Calculated properties

formula & symmetry & system & functional & remark & result \\
\hline
Pb2GeSi & R3m & - & PET-MAD-S 1.6 (machine-learned potential) & - & stiffness matrix element C44 17.51 GPa; Poisson's ratio (Hill) 0.351; longitudinal wave speed cL in a polycrystal 3.054 km s⁻¹; polycrystalline transverse sound velocity 1.462 km s⁻¹; Debye temperature derived from elastic moduli 155.8 K \\
ordered InAs0.2Sb0.8 & R-3m, #166 & at 2 GPa & r2SCAN meta-GGA & - & volumetric change -3.135 % \\
Ca3Ga2Ru2Sr & Cm, #8 & [010]–[100] shear strain: +2.25% & PET-OMAD-S (machine-learned potential) & - & elastic strain energy 0.879 meV atom⁻¹; τ_shear 0.401 GPa \\
Cd2SSe3Sn & Cm, #8 & ordered, space group Cm, 67% unlike pairs & HSE06 hybrid DFT & - & ΔE vs. P1 order -2.306 meV atom⁻¹ \\
Br6CrMgRb & P312, #149 & - & HLE16 & - & magnetic moment 0.3 Bohr magnetons per atom \\
Br6NbV & Fm-3m, #225 & at 1 GPa & r2SCAN meta-GGA & - & magnetic moment 0.2 Bohr magnetons per atom \\
B4CCl6O & R3m, #160 & - & DFT-LDA & doubtful & mh* (harmonic average over directions) 5.284 m₀ \\
PdCrSe4 & P2/m & - & r2SCAN+rVV10 & - & magnetic moment 0.4 Bohr magnetons per atom \\